DFT results

formula	system	method	result
P42/nmc-phase Hf0.5Zr0.5O2 with 6.25% Ge cation substitution and uncompensated vacancies on 3.12% of the O sites	stress-free, one quasi-random Hf15Zr15Ge2O62 cell	r²SCAN+rVV10	average Bader charge of Ge 1.34 e; average Bader charge of Hf 2.73 e; average Bader charge of Zr 2.69 e; average Bader charge of O -1.35 e
Ge-doped monoclinic Hf0.5Zr0.5O2 (P21/c) with 6.25% of cation sites substituted	clamped to the polar phase's (001) plane at +1% biaxial strain, in its own lowest orientation, one quasi-random Hf15Zr15Ge2O64 cell	r²SCAN+rVV10	average Bader charge of Ge 2.53 e; average Bader charge of Hf 2.72 e; average Bader charge of Zr 2.69 e; average Bader charge of O -1.35 e
antipolar orthorhombic (Pbca) ZrO2 doped with 6.25 cat.% Ge	clamped to the polar phase's (001) plane at +1% biaxial strain, in its own lowest orientation, one quasi-random Zr30Ge2O64 cell	r²SCAN+rVV10	average Bader charge of Ge 2.48 e; average Bader charge of Zr 2.69 e; average Bader charge of O -1.34 e